Calculated properties

Task: estimate the transition-state theory on HSE06-D3(BJ)//r2SCAN+rVV10 result for the reaction O-Ti(OiPr)3* + H2O → O-Ti(OH)(OiPr)2* + iPrOH (co-reactant's ligand exchange; following O-H* + Ti(OiPr)4 → O-Ti(OiPr)3* + iPrOH; the grafted Ti is bonded to two O of the surface) on hydroxylated monoclinic ZrO2(-111), with 4.5 bridging OH per nm² (1.33 nm² cell) (remark: r2SCAN+rVV10 missed its lab check on barriers; the products lie above the transition state).
Answer: log10 of the rate of crossing the barrier in s⁻¹ (from the gas at 1 Torr, per free site, 100 °C) -1.1, log10 of the rate of crossing the barrier in s⁻¹ (from the gas at 1 Torr, per free site, 200 °C) -0.5, log10 of the rate of crossing the barrier in s⁻¹ (from the gas at 1 Torr, per free site, 300 °C) 0.0, log10 of the rate of crossing the barrier in s⁻¹ (from the gas at 1 Torr, per free site, 400 °C) 0.3, log10 of the rate constant of crossing the barrier in s⁻¹ (from the adsorbed state, 100 °C) 1.5 and log10 of the rate constant of crossing the barrier in s⁻¹ (from the adsorbed state, 200 °C) 3.7

Q: What does harmonic transition-state theory on optB88-vdW//rev-vdW-DF2 give for the dissociation of adsorbed CH₃CH(CH₃)OH into adsorbed CH₃C(CH₃)OH and H on the Ru(0001) surface precovered with 1.9 MeCp ligands per nm² (A = 1.59 nm²) (remark: the same calculation in rev-vdW-DF2 missed its lab check on clean surfaces' barriers; any barrier to entering the layer is left out; may be too fast, as any rise to the separated fragments isn't counted)?
A: The log10 of the reaction probability per collision from the gas (300 °C, if the layer doesn't block it) is -4.5.

Task: estimate the r2SCAN+rVV10 result for the reaction O-SiH2(NEt2)* + NH2 → O-SiH2(NEtCHMe)* + NH3 (hydrogen abstraction by a radical; following O-H* + SiH2(NEt2)2 → O-SiH2(NEt2)* + HNEt2; the grafted Si is bonded to one O of the surface) on α-cristobalite SiO2(101) with 4.9 single silanols per nm² (1.63 nm² cell).
Answer: zero-point correction to the activation barrier (from the adsorbed state) -0.12 eV and zero-point correction to the adsorption energy before reaction 0.09 eV

Task: estimate the RPBE result for B on N's site next to interstitial H in h-BN in P63/mmc (at the measured lattice, charge 0, Cs symmetry, local vibrational mode: the only one, mainly a stretch of B-H).
Answer: harmonic wavenumber 2327 cm-1

Q: What does HSE06 on r2SCAN+rVV10 geometries give for aluminum- and hydrogen-doped Hf₀.₅Zr₀.₅O₂ in the nonpolar Pbcn o-phase (3.12% of cation sites and 1.56% of anion sites, respectively) (0 GPa, Zr₁₆Hf₁₅AlO₆₃H quasirandom supercell, single configuration) (remark: not checked against measurements)?
A: The energy relative to the polar Pca21 phase is 18.0 meV per formula unit.

Q: What does PBEsol on r2SCAN geometries give for an extra Sn atom in amorphous phosphosilicate with eight Si per P (midgap Fermi level) (remark: not checked against measurements; the glass is a bond-switching model; no lower charge was tried)?
A: The most stable charge state is 0.00 e.

Q: What does HSE06 give for a near-interface Si dangling bond (three Si–C back bonds) in polar-face 4H-SiC/SiO₂ after S addition (at a depth of 0.8 Å in 4H-SiC, measured from interface 1 between its Si face (0001) and SiO₂) (remark: one site in one model; the site was built around H, so may be tight; a lower structure may be missing; the passivant also bonds to other atoms; its depth differs with its charge; not checked against measurements)?
A: The binding energy (positive if bound) relative to a free S atom (charge +1 before and after) is 1.66 eV and the binding energy (positive if bound) relative to a free S atom (Fermi level at the VBM of 4H-SiC) is 1.66 eV.

Q: What does RPBE//rev-vdW-DF2 give for CHCHCHCHCHC* → CHCCHCHCHC* + H* on Al/Ru-terminated RuAl(110) (remark: not checked against measurements)?
A: The reaction energy (each species adsorbed separately) is -0.63 eV.

Q: What does r2SCAN+rVV10 give for NO on anatase TiO₂(101) after fluorination to 5.2 terminal and 5.2 bridging F per nm² (molecularly adsorbed at 0.86 per nm²) (remark: the gap nearly closes, so it's sensitive to the cell and method)?
A: The shortest nonbonded distance from adsorbate N to surface F is 2.82 Å and the largest change in N-O bond length on adsorption is -0.028 Å.

Q: What does r2SCAN+rVV10//rev-vdW-DF2 give for the reaction H2* → 2 H* on Al-terminated γ-TiAl(110) precovered with 11.0 Cl per nm² (A = 1.37 nm²) (remark: the same calculation in rev-vdW-DF2 missed its lab check on clean surfaces' barriers; the layer has a lower arrangement that the search missed; the barrier may be too high, as the path starts above the reactants' lowest state; the surface itself rearranges; counts from the reactant's rearranged layer; the top may be too high, as its layer is in a higher form than the reactant's; may include a further rebuilding of the surface; the layer is metastable; the saddle is mainly another motion than the bond's breaking; the slab's lower magnetic state isn't used; it binds differently on the clean surface)?
A: The energy of the transition state less that on the clean surface, both relative to the gas is 0.71 eV.

Task: estimate the r2SCAN result for a Zn atom (bonded to 4 O at 1.95 to 2.01 Å) in amorphous Ga-Zn oxide (Ga:Zn = 1:1) (defect-free, quenched sample 5) (remark: such values missed their lab check; a learned potential made the glass).
Answer: quadrupole coupling C_Q of ⁶⁷Zn 32.4 MHz and field-gradient asymmetry η 0.44

Q: What does RPBE on r2SCAN geometries give for Mo-site Na in molybdenum mononitride (MoN) in #62 (rich limits from the elemental reference phases or the onset of spontaneous vacancy formation, neglecting secondary compound phases) (remark: not checked against measurements; the perfect host can distort, which makes this less sure)?
A: The solution energy (Mo-rich, Na from bulk Na) is 0.82 eV and the solution energy (N-rich, Na from bulk Na) is 0.38 eV.

Task: estimate the LAK on r2SCAN geometries result for an O atom (bonded to 2 Ga and 1 Zn; 3.47 Å from the defect) at an O vacancy holding one H (charge +1; as H on metal; the missing O was bonded to 2 Ga and 2 Zn; nearest metals Zn at 1.9 Å, Ga at 1.9 Å, Zn at 2.4 Å, Ga at 2.4 Å and Zn at 3.4 Å) in gallium zinc oxide (amorphous, 2 Ga per 1 Zn) (remark: such values missed their lab check; a learned potential made the glass).
Answer: quadrupole coupling C_Q of ¹⁷O 4.68 MHz

Q: What does RPBE on rescaled r2SCAN geometries give for a freestanding (110) thin film (t = 2.92 nm) of platinum dialuminide (PtAl₂) in #225 (number of atomic layers: 14, T: 300 K, transport axis: [001]) (remark: not checked against measurements)?
A: The ballistic conductance per width (Fermi level shifted by -0.2 eV) is 27.3 G₀/nm, the ballistic conductance per width (Fermi level shifted by -0.1 eV) is 27.6 G₀/nm, the ballistic conductance per width (Fermi level shifted by +0.1 eV) is 25.5 G₀/nm and the ballistic conductance per width (Fermi level shifted by +0.2 eV) is 27.3 G₀/nm.

Q: What does harmonic transition-state theory on rev-vdW-DF2 give for cyclo[CH(O)CHCHCHCH]_ad + O_ad → cyclo[CCHCH(O)CHCH]_ad + OH_ad on the (100) surface of Rh (remark: this method missed its lab check on barriers)?
A: The log10 of the forward rate constant in s⁻¹ (200 °C, per site at unit coverages) is -1.2, the log10 of the forward rate constant in s⁻¹ (300 °C, per site at unit coverages) is 1.2, the log10 of the forward rate constant in s⁻¹ (400 °C, per site at unit coverages) is 2.9 and the log10 of the backward rate constant in s⁻¹ (300 °C, per site at unit coverages) is 4.8.

Task: estimate the DD-r2SCAN result for Ca on Ga's site next to a vacancy of O in beta-Ga2O3 in C2/m (on the Ga site with 6 O neighbours at a mean 2.00 Å and the O site with 3 Ga neighbours at a mean 1.87 Å, net spin 1 μB at charge 0 and 0 μB at charge -1, in a metastable form at charge 0) (remark: one charge is never the lowest (negative U)).
Answer: transition level above valence band (0/-1) 3.02 eV and transition level below conduction band (0/-1) 2.52 eV